First-principles data

CoTiTaO6 (space group P4_2nm, no. 102)
functional: r²SCAN+U
modulus of the titanium nuclear quadrupole coupling e²Qq/h: 11.6 MHz
position of the highest-frequency peak in the titanium NQR spectrum: 2.31 MHz
main component V_zz of the EFG tensor at Ta: -16.0 ×10²¹ V/m²
Ta-site field-gradient asymmetry parameter: 0.44
modulus of the tantalum nuclear quadrupole coupling e²Qq/h: 1225 MHz
position of the highest-frequency peak in the tantalum NQR spectrum: 257 MHz

NaCuCrTe3 (space group P2_1/m, no. 11)
functional: r²SCAN+rVV10
modulus of the copper nuclear quadrupole coupling e²Qq/h: 11.1 MHz
position of the highest-frequency peak in the copper NQR spectrum: 6.36 MHz
main component V_zz of the EFG tensor at Cr: 0.86 ×10²¹ V/m²
Cr-site field-gradient asymmetry parameter: 0.53
modulus of the chromium nuclear quadrupole coupling e²Qq/h: 3.12 MHz
position of the highest-frequency peak in the chromium NQR spectrum: 1.63 MHz

CsAlP2Se3S4 (space group C2, no. 5)
functional: r²SCAN+rVV10
modulus of the aluminum nuclear quadrupole coupling e²Qq/h: 2.60 MHz
position of the highest-frequency peak in the aluminum NQR spectrum: 0.760 MHz
main component V_zz of the EFG tensor at P: 2.41 ×10²¹ V/m²
P-site field-gradient asymmetry parameter: 0.34

ordered TlIn0.5Al0.5Te2 (space group C2, no. 5)
functional: r²SCAN+rVV10
modulus of the aluminum nuclear quadrupole coupling e²Qq/h: 4.67 MHz
position of the highest-frequency peak in the aluminum NQR spectrum: 1.34 MHz

TiNi6Ge (space group P4/mmm, no. 123)
functional: r2SCAN meta-GGA
modulus of the germanium nuclear quadrupole coupling e²Qq/h: 6.82 MHz
position of the highest-frequency peak in the germanium NQR spectrum: 1.14 MHz

double perovskite Nd2CoMnO6
functional: r²SCAN+U
modulus of the manganese nuclear quadrupole coupling e²Qq/h: 4.76 MHz
position of the highest-frequency peak in the manganese NQR spectrum: 1.34 MHz

BaPd2Zn2 (space group I4/mmm, no. 139)
functional: r2SCAN meta-GGA
modulus of the palladium nuclear quadrupole coupling e²Qq/h: 122 MHz
position of the highest-frequency peak in the palladium NQR spectrum: 36.6 MHz
main component V_zz of the EFG tensor at Zn: -2.77 ×10²¹ V/m²
Zn-site field-gradient asymmetry parameter: 0.00
modulus of the zinc nuclear quadrupole coupling e²Qq/h: 8.18 MHz
position of the highest-frequency peak in the zinc NQR spectrum: 2.45 MHz

K3Li3MgBr8 (space group R-3m)
functional: r²SCAN+rVV10
modulus of the lithium nuclear quadrupole coupling e²Qq/h: 0.017 MHz
position of the highest-frequency peak in the lithium NQR spectrum: 0.008 MHz
main component V_zz of the EFG tensor at Mg: 0.21 ×10²¹ V/m²
Mg-site field-gradient asymmetry parameter: 0.00
modulus of the magnesium nuclear quadrupole coupling e²Qq/h: 1.03 MHz
position of the highest-frequency peak in the magnesium NQR spectrum: 0.310 MHz